- Y3PdCu2 [P4/mmm], (110) surface, 7.3 Å film: PET-OMat-S (machine-learned potential) surface energy σ 0.92 J m⁻²
- Al2 La6 N1 O1 [Fm-3m], Pb_Al, 1 in 8: LDA electronic DOS in a window of about ±0.4 eV centered on the Fermi energy 0.513 states/eV per atom
- Ba2Ca2Au4BiSb3 [Cm]: PBEsol mixing enthalpy with respect to P-3m1 BaCaAu2Sb2 and P-3m1 BaCaAu2Bi2 1.011 meV/atom
- Co1 Cr3 Te8 [C2/m]: r2SCAN+rVV10 electronic DOS in a window of about ±0.4 eV centered on the Fermi energy 0.516 states/eV per atom, electron spin polarization in an energy window around EF 9.63 %, highest spin magnetic moment among all atomic sites 3.050 Bohr magnetons
- Cs1 Te1 [Pbam]: PBEsol harmonic average of the effective mass of holes over crystal directions 0.558 m_e
- C1 N2 Nb2 Ti1 [I4/mmm], (1 1 0) surface plane, 8.7 Å film: r2SCAN+SOC electronic DOS in a window of about ±0.2 eV centered on the Fermi energy 0.387 states/eV per atom
- S4 Se2 Sn1 W2, Sn_Se^0 (8-fold site) in a sheet, 27-atom cell, from the pure elements: PET-OMAD-S (machine-learned potential) formation enthalpy 1.72 eV
- Cu2 Mg1 Se4 Sn1 [I-4], Pb_Sn, 1 in 4: HSE06 calculated energy of the lowest unoccupied state relative to the highest occupied state 0.708 eV
- Ga1 Ge7 Zr4 [C2]: r2SCAN+D3(BJ)-ATM electronic DOS in a window of about ±0.4 eV centered on the Fermi energy 0.222 states/eV per atom
- Fe4 Pd3 Pt2 [C2/m], (0 0 1) surface plane, 15.3 Å film: PBEsol magnetic moment per atom 1.53 μ_B/atom
- Co1 F2 O6 S2 [P-3], V_F^0, 33-atom cell: rMS-RPBEl net μ_spin per cell 10 Bohr magnetons, highest spin magnetic moment among all atomic sites 2.755 Bohr magnetons
- Sc3 Se2 Si1 [Immm], (0 1 0) surface plane, 10.8 Å film: r2SCAN+D3(BJ)-ATM+SOC electronic DOS in a window of about ±0.2 eV centered on the Fermi energy 0.291 states/eV per atom
- Ge1 Si6 Sn1 [Amm2], Ge_Si^0 (next to 2 Ge and 2 Si), 64-atom cell, from the pure elements: r2SCAN formation enthalpy -0.08 eV
- Ge3 Ir6 Si1 Y1 [P-6m2], V_Ir^0 (12-fold site), 33-atom cell: SCAN+rVV10 electronic DOS in a window of about ±0.4 eV centered on the Fermi energy 0.331 states/eV per atom
- Ag6 As5 Ba2 [I4/mmm], V_As^0 (site 1 of 3), 26-atom cell, from the pure elements: PBEsol formation enthalpy 1.17 eV
- SiC, P substituting for Si in a sheet, 6.25% P: TASK net μ_spin per cell 1 Bohr magnetons, highest spin magnetic moment among all atomic sites 0.257 Bohr magnetons
- Al1 V3 Zr2 [R-3m]: r2SCAN electronic DOS in a window of about ±0.4 eV centered on the Fermi energy 1.484 states/eV per atom
- Ca2Pd3Au [R-3m], neutral H interstitial, 24-atom cell, from the pure elements: vdW-DF2 (remark: doubtful: it includes the strain energy of another functional's geometry) formation enthalpy 0.59 eV
- As1 Ga3 N1 Sb1 [Imm2], (0 1 0) surface plane, 5.9 Å film: PBEsol (remark: doubtful: the k-mesh, or the interpolation on it, may be too coarse) electronic DOS in a window of about ±0.2 eV centered on the Fermi energy 0.170 states/eV per atom
- SrAg2In5 [Immm], (100) surface, 11.0 Å film: BEEF-vdW calculated energy band gap 0.00 eV
- Hf1 Si2 Ta2 Zr1 [I4mm], (1 0 0) surface plane, 3.8 Å film: PBEsol calculated energy band gap 0.00 eV
- hexagonal BaTiO3 [P63/mmc], titanium-site vanadium (site 1 of 2), 1 in 6: DD-PBE0 (remark: doubtful: the cell's symmetry or starting geometry may have kept it from a lower structure) calculated largest energy gap near the Fermi level 2.060 eV, calculated energy of the lowest unoccupied state relative to the highest occupied state 2.060 eV [measured: BaTiO3 (P4mm): band gap 3.3 eV (n-type)]
- pyrite-type MgTe2 [Pa-3]: HSE06@PBE calculated smallest valence-to-conduction band gap at the same k-point 1.827 eV
- Ag2 Ge1 In2 O6 [C2/m], (1 1 0) surface plane, 9.4 Å film: mBEEF ionisation energy 5.09 eV
- Ta2NbSbO10 [Cm], neutral O interstitial, 28-atom cell, from the pure elements: PBEsol formation enthalpy 0.45 eV
- Ca5 Ga2 N4 [P21/c], Sc_Ca (site 3 of 3), 1 in 20: HSE06 (remark: doubtful: it includes the strain energy of another functional's geometry) substitution energy -2.17 eV
- MnCr2Se4 [Fd-3m]: HSE06 calculated largest energy gap near the Fermi level 1.084 eV, calculated energy of the lowest unoccupied state relative to the highest occupied state 1.084 eV, highest spin magnetic moment among all atomic sites 4.444 Bohr magnetons
- C4 Hg1 Mn1 N4 S4 [I-4], As_S, 1 in 8: mTASK calculated energy of the lowest unoccupied state relative to the highest occupied state 2.038 eV
- CoNiAs [Pnma], (010) surface, 7.0 Å film: HSE06 (remark: doubtful: it includes the strain energy of another functional's geometry) surface energy σ 1.81 J m⁻²
- Ir1 Pt1 Si2 Zr2 [Pmn21], (1 0 0) surface plane, 7.8 Å film: SCAN+rVV10 (remark: doubtful: it includes the strain energy of another functional's geometry) surface energy σ 2.75 J m⁻²
- Mg1 Ni4 P2 [R-3m], (11-20) surface plane, 9.4 Å film: HSE12 calculated energy band gap 0.00 eV
- Rh2In5 [C2/m], neutral In vacancy (12-fold site), 28-atom cell: r2SCAN+D3(BJ)-ATM electronic DOS in a window of about ±0.4 eV centered on the Fermi energy 0.293 states/eV per atom